Calculated properties

Q: What does transition-state theory on r²SCAN+rVV10 give for the reaction Hf(NMe2)4 → C8H23HfN4* + H* (by C-H scission; Hf(NMe2)4 = tetrakis(dimethylamido)hafnium) at a full inhibitor layer of butylphosphonic acid (bound by BuPO3H2 → PC4H10O3* + ½ H2; 5.4 per nm²), less one molecule per cell, on bare Cu(111) (1.48 nm² cell, gas at 10 Pa) (remark: not checked against measurements; a surface atom is drawn up, over an unknown barrier; from a constrained structure, not a true saddle; the inhibitors move aside, over an unknown barrier; the reference layer relaxed to a lower form; with estimated vibrations)?
A: The log10 of the pre-exponential factor for the reaction from the adsorbed state in s⁻¹ at 250 °C is 9.9 and the log k (base 10, k in s⁻¹) for the surface reaction from the adsorbed state at 250 °C is -21.4.

Q: What does binary-encounter-Bethe (BEB) theory on Hartree-Fock orbitals with an ωB97M-V threshold give for gaseous GaBr2I (name: dibromoiodogallium) (remark: not checked against measurements)?
A: The Maxwellian electron-impact ionization rate coefficient at Te = 2 eV is 4.7e-16 m³/s, the Maxwellian electron-impact ionization rate coefficient at Te = 3 eV is 4e-15 m³/s, the Maxwellian electron-impact ionization rate coefficient at Te = 5 eV is 2.5e-14 m³/s and the Maxwellian electron-impact ionization rate coefficient at Te = 10 eV is 1.2e-13 m³/s.